Calculated properties

compound	space group	case	theory	remark	result
TiSi2	Fddd	dissolved Ge, rich limits set by the pure elements or spontaneous vacancies, ignoring other compounds	RPBE on r2SCAN geometries	the same calculation in r2SCAN missed its lab check	equilibrium E_a for Si-vacancy-assisted diffusion from the ground-state site, Ti-rich 2.00 eV; equilibrium activation energy Q for diffusion via Si vacancies in the Si-rich limit, measured from its lowest-energy site 2.77 eV
aluminum nitride AlN	P6_3mc	I_1 stacking fault on (0001), 2% in-plane biaxial compression	PBEsol on r2SCAN geometries	not checked against measurements	fault energy per unit area 68.9 mJ/m²
hydroxylated α-cristobalite SiO2(101) (single silanols, 4.9 OH/nm²)	-	band of the torsion of OH bonded to Si (one mode per cell) at the reacting site after the step O-HfCl3* + N2H4 → O-HfCl2(NHNH2)* + HCl (earlier: HfCl4 binds at O-H and loses Cl as HCl), 1.6 nm² surface cell	PBEsol	not checked against measurements; the product may have lower forms	out-of-plane IR intensity per cell 3.4 km/mol
gas-phase ion-pair formation e⁻ + SnH2(OMe)2 → SnH2(OMe)⁻ + OCH3⁺ (rearranged) + e⁻	-	-	ωB97M-V//ωB97X-D3(BJ)	not checked against measurements	0 K thermochemical threshold energy 8.28 eV
gaseous In(mmp)3	-	mmp: 1-methoxy-2-methyl-2-propoxo	PBE0-D3(BJ)	-	permanent dipole moment 2.55 D; HOMO energy, E_HOMO -6.45 eV; calculated HOMO-LUMO separation 6.17 eV; E_ZPE 1253.3 kJ mol⁻¹; S°(298 K) 757 J/(mol K); ω of the strongest IR band (harmonic) 1004 cm^-1
a regular Si-N bond near the interface of Si2N2O on Si(001)	-	2.2 Å into the amorphous Si2N2O from interface 1, total charge 0, reaction: Si-N + H2 → Si-H + H-N	HSE06 + transition-state theory with a kT/h prefactor	one path at one site in one model; not checked against measurements	log₁₀ of the forward reaction rate (s⁻¹) including zero-point energy at 125 °C 0.9; log₁₀ of the forward reaction rate (s⁻¹) including zero-point energy at 400 °C 6.1; log10 of the ZPE-corrected reverse rate constant in s⁻¹ at 125 °C -8.2; log10 of the ZPE-corrected reverse rate constant in s⁻¹ at 400 °C 0.7
bare Cu(111)	-	reaction HfCp(NMe2)3 → Hf(C5H5)(NMe2)2* + NMe2* (HfCp(NMe2)3 = (cyclopentadienyl)tris(dimethylamido)hafnium) at a full inhibitor layer of 1,2,4-triazole (bound by triazole → C2H2N3* + ½ H2; 5.4 per nm²), 1.48 nm² cell	optB88-vdW//r2SCAN+rVV10	not checked against measurements; the inhibitors move aside, over an unknown barrier	reaction energy from the separated reactants to the adsorbed products -0.94 eV
gas-phase reaction Zn(iBu)Cl → ZnHCl + Me2C=CH2	-	-	CCSD(T)//PBE0-D3(BJ)	not checked against measurements	ΔH‡_298K for a single step 195.3 kJ mol⁻¹
intermediate in the aqueous cleavage of the Si-H bond of SiH(SiH3)2-H (a cluster model of silicon) by OH⁻	-	6 further explicit waters, etchant at 1 mol/L, associative path; at this point: adduct	ωB97M-V/SMD//B3LYP-D4	-	WBI(Si–H_leaving) 0.89; IAO-derived charge of the silicon center 0.54 e; intrinsic atomic orbital (IAO) charge of the departing hydrogen -0.18 e; Wiberg bond index (WBI) for the new Si-O bond 0.40
lutetium nickel boride LuNi4B	P6/mmm	after r2SCAN structural relaxation	r2SCAN + Boltzmann transport with a constant relaxation time	this method missed its lab check on Hall coefficients for a constant mean free path; a component's sign depends on the scattering that is assumed; so anisotropic that a polycrystal's value can lie far from the mean	ordinary low-field Hall coefficient R_H for B ∥ a at 295 K (negative for electrons) 1.58 ×10⁻¹⁰ m³/C; 295 K low-field ordinary Hall coefficient (B along c, electrons negative, holes positive) 2.33 ×10⁻¹⁰ m³/C; direction-averaged ordinary low-field Hall coefficient R_H at 295 K (negative for electrons) 1.83 ×10⁻¹⁰ m³/C
otherwise H-covered Si(001)-2×1 with rebonded SB steps	-	reaction Si3H8(g) → Si2H5* + SiH3* (dissociative adsorption) at the two atoms of the upper terrace's last dimer (bare Si and bare Si), 4.73 nm² cell	transition-state theory on rev-vdW-DF2//r2SCAN+rVV10	r2SCAN+rVV10 missed its lab check on barriers	log10[k(800 °C)/s⁻¹], starting from the adsorbed state 9.7; log10[k(1000 °C)/s⁻¹], starting from the adsorbed state 10.1
bare TiN(100) surface	-	C atom (bonded to 2 H and C, and to Ti of the surface; one of 2 alike) of intact adsorbed C2H4, θ = 0.86 nm⁻²	r2SCAN on r2SCAN+rVV10 geometries	-	ground-state Bader charge of C -0.11 e; atoms-in-molecules (AIM) charge on C with the core vacancy present and its charge counted -1.28 e; Bader electrons gained by the adsorbate upon core-hole creation (overestimates the charge transfer) 0.91
the gas-phase reaction Pb(NEt2)4 → Pb(NEt2)3 + NEt2	-	-	ωB97M(2)//PBE0-D3(BJ)	not checked against measurements	bond dissociation enthalpy (BDE) at 298 K 131.4 kJ mol⁻¹
sixth intermediate in the aqueous cleavage of the Si-N bond of Si(NH2)2F-NHSiH3 (a cluster model of silicon nitride) by acid hydrolysis with H3O⁺	-	6 further explicit waters, etchant at 1 mol/L, associative path; at this point: adduct	B3LYP-D4/C-PCM	-	Si-N bond distance (bond to the leaving group) 1.966 Å
single H trapped at an O vacancy in amorphous In–Zn–O with an In:Zn cation ratio of 1:1	-	averaged across sites	HISS	a learned potential made the glass; not checked against measurements; leaves out levels buried in the valence band, so may be too shallow; some of its traps are shallow in r2SCAN, and may ionise in a larger cell	filled KS defect level vs. CBM, q = -1 -0.86 eV
the aqueous cleavage of the Ge-H bond of GeH(GeH3)2-H (a cluster model of germanium) by OH⁻	-	4 further explicit waters, etchant at 1 mol/L, direct path with no adduct	ωB97M-V/SMD//B3LYP-D4	this method missed its lab check; no saddle was found, so a constrained structure stands in for it	relative Gibbs free energy of TS1 (Ge-O bond making, Ge-H bond breaking, 25 °C, separated reactants = 0) 118.2 kJ mol⁻¹
iPrOH adsorbed on bare NiSi(010), in the setting Pnma, whose b is the shortest axis	-	associative (non-dissociative) adsorption at 0.89 nm⁻²	rev-vdW-DF2	the thin slab distorts; the surface is metastable, as it has a lower form	shortest O-Si bond length between adsorbate and surface 1.88 Å
gas-phase dissociation CoCp⁺ → Co⁺ + Cp	-	-	ωB97M-V//ωB97X-D3(BJ)	not checked against measurements; unsure, as CCSD(T) disagrees	dissociation energy at 0 K 3.59 eV
pristine ruthenium (0001) substrate	-	surface Ru atom (bonded to 9 Ru, and to C of the adsorbate; level with the adsorbate-free surface's top heavy atom) beside intact adsorbed (benzene)(1,3-cyclohexadiene)ruthenium, θ = 0.99 nm⁻²	r2SCAN ΔSCF on r2SCAN+rVV10 geometries	its lab check passed, but had no case like this; partly dissociated, with a bond stretched by over 18%; at best metastable, as a reacted form is lower	Ru 3d5/2 core-level binding energy relative to E_F (calibrated against one experimental peak) 279.67 eV; Ru 3d5/2 binding energy shift relative to the substrate peak -0.32 eV; Ru 3d5/2 XPS shift due to initial-state effects, measured from the substrate's own peak -0.28 eV; core-hole screening contribution to the Ru 3d5/2 BE shift relative to the substrate signal -0.04 eV
gaseous Mo(CO)2(CNMe)	-	name: dicarbonyl(methyl isocyanide)molybdenum	ωB97M-V//ωB97X-D3(BJ)	a ground state's spin is unsure	cation relaxation energy (E_relaxed − E_neutral geometry) -0.30 eV
gaseous B(allyl)Me2	-	name: (allyl)dimethylborane	ωB97M-V//ωB97X-D3(BJ)	-	cation relaxation energy (E_relaxed − E_neutral geometry) -0.55 eV
near-interfacial N-centered dangling bond (back-bond atoms: 2 Si) in a nitrided-SiO2-on-Si(110) structure	-	0.3 Å into the amorphous SiO2 from interface 2, total charge 0, reaction: N• + H2 → N-H + H	LC-ωPBE + transition-state theory with a kT/h prefactor	one path at one site in one model; the released atom ends up bonded, not free; not checked against measurements	log₁₀ of the forward reaction rate (s⁻¹) including zero-point energy at 125 °C 7.3; log₁₀ of the forward reaction rate (s⁻¹) including zero-point energy at 400 °C 9.8; log10 of the ZPE-corrected reverse rate constant in s⁻¹ at 125 °C -6.0; log10 of the ZPE-corrected reverse rate constant in s⁻¹ at 400 °C 2.0
Ni2Si	Pnma	Ge on Ni's site, the 4c Ni site whose nearest neighbor is Si at 2.32 Å	PBEsol + defect scattering theory	not checked against measurements	isotropic average of the dilute-limit defect resistivity per at.% 20.6 μΩ cm per at.%
amorphous InGaZnO4 (cooled at 270 K/ps)	-	O atom (of a hydroxyl; neighbours Ga at 1.89 Å (which has 4 O), Zn at 2.00 Å (4 O), In at 2.48 Å (6 O); H at 1.017 Å; 1.02 Å from the defect) at interstitial H (charge +1; as a hydroxyl; nearest metals Zn at 2.4 Å, In at 2.6 Å, Ga at 2.6 Å, In at 2.8 Å and In at 2.9 Å), 1 eV broadening, energy scale calibrated to ZnO's measured peak	LAK with a full core hole on r2SCAN geometries	such values missed their lab check; a learned potential made the glass	O K-edge absorption onset at a cross section of 0.25 Mb 533.92 eV; E_centroid (O K-edge XAS, 528–548 eV) 539.83 eV; O K-edge XAS peak position (1st of 2 peaks) 537.3 eV; O K-edge photoabsorption peak location (no. 2 of 2) 539.9 eV
pseudomorphic Pt on Pd(110)	-	-	r2SCAN+rVV10	this method missed its lab check on wetting; the program warned about an electronic state; the slab's magnetism may be an artefact	formation energy per atom of monolayer 1 relative to the unstrained bulk metal (negative = wetting) 0.22 eV; formation energy per atom of monolayer 2 relative to the unstrained bulk metal -0.05 eV; formation energy per atom of monolayer 3 relative to the unstrained bulk metal 0.01 eV; γ(1 ML/substrate) − γ(bare substrate), with μ_metal = E_bulk 0.32 J/m^2; binding energy per atom of the first monolayer relative to free atoms (positive = bound) 5.89 eV; energy of the substrate-capped first monolayer relative to the uncapped overlayer, per film atom -0.30 eV
individual Ge adatom on the bare Ta-terminated (0001) face of θ-phase TaN	-	-	transition-state theory on rev-vdW-DF2	the same calculation in r2SCAN+rVV10 missed its lab check on barriers	jump rate per path along the easiest diffusion direction at 25 °C 3.8e+06 s⁻¹; jump rate per path along the easiest diffusion direction at 100 °C 5.8e+07 s⁻¹; jump rate per path along the easiest diffusion direction at 250 °C 1.3e+09 s⁻¹; jump rate per path along the easiest diffusion direction at 400 °C 7.3e+09 s⁻¹
Ag	Fm-3m	freestanding 0.73-nm-thick (110)-oriented thin film, 5 ML, T = 300 K, I ∥ [1-10]	PBEsol + non-self-consistent spin-orbit coupling on rescaled r2SCAN geometries	not checked against measurements	ballistic conductance divided by width (G_b/W) 9.07 G₀/nm; area-normalized ballistic conductance 0.981 ×10¹⁵ S/m²; ballistic conductance per unit area relative to bulk 1.06; relative conductivity σ/σ_bulk (constant-τ approximation, same τ for both) 1.03
the gas-phase dissociative ionization e⁻ + Ru(CO)4(NMe3) → Ru(CO)4 + NMe3⁺ + 2 e⁻	-	-	B2GP-PLYP-D3(BJ)//ωB97X-D3(BJ)	not checked against measurements	0 K thermochemical threshold energy 8.88 eV
F/NH-terminated a-Si3N4 (4.3 F/nm², 4.3 NH/nm²)	-	etch step (*N)SiF3 + COF2(g) → *N(COF) + SiF4(g) (COF2 breaking the last Si-N back bond; once the site has reacted with 2 HF), at the silicon atom originally bound to fluorine at 1.57, 1.58 and 1.58 Å and to nitrogen at 1.67 Å, with the 1.67 Å bond being cleaved, 1.16 nm² slab model	rev-vdW-DF2//r2SCAN+rVV10	not checked against measurements; its edge-sharing tetrahedra may be unusually reactive; one patch of a glass that a learned potential made; one site of one small amorphous model; the surface is metastable, as it has a lower form	reaction energy from separated reactants to separated products -0.94 eV; adsorbed product complex energy with respect to the isolated reactants -1.27 eV; desorption energy of the gas-phase product 0.33 eV
gaseous NiCl2(OH2)⁺	-	doublet, cation of: aquadichloronickel	PBE0-D3(BJ)//ωB97X-D3(BJ)	-	quartet-state electronic energy with respect to the doublet state 0.21 eV
the reaction CH3CH2I* → CH2CH2I* + H* on Mo(110)	-	-	harmonic transition-state theory on rev-vdW-DF2	this method missed its lab check on barriers; the path may rise further; only an estimate, as no saddle converged; further bonds break past the saddle	log10(k_f/s⁻¹) at 200 °C 9.9; log10(k_f/s⁻¹) at 300 °C 10.3; log10(k_f/s⁻¹) at 400 °C 10.6; log10 of the reaction probability per gas-surface collision at 300 °C 0.0
hydroxylated (0001) surface of α-Al2O3 with a bridging OH density of 15.3 nm⁻²	-	B atom (in BCl; bonded to Cl, and to 2 O of the surface) of the adsorbed product of the step O-H* + O-BCl2* → (O)2BCl* + HCl (earlier: BCl3 binds at O-H and loses Cl as HCl), θ = 0.73 nm⁻²	PBEsol ΔSCF on r2SCAN+rVV10 geometries	its lab check passed, but had no case like this; the product may have lower forms	B 1s binding energy (referenced to the vacuum level of the adsorbate-free surface, calibrated to one measured line) 196.67 eV